HSE run on alpha-As₂Te₃ (space group C2/m, #12), interstitial nickel atom finished: closest nickel–arsenic distance, charge state +1 = 2.31 Å, closest nickel–arsenic distance, charge state 0 = 2.27 Å